| crystal | symmetry | system | theory | largest persistent d-electron local moment in the paramagnet [Bohr magnetons] | maximum instantaneous local moment of a d shell [Bohr magnetons] |
|---|---|---|---|---|---|
| AgMnTiS4 | Imma | +3% biaxial strain in the (001) plane | PBEsol+DMFT | 3.786 | 3.932 |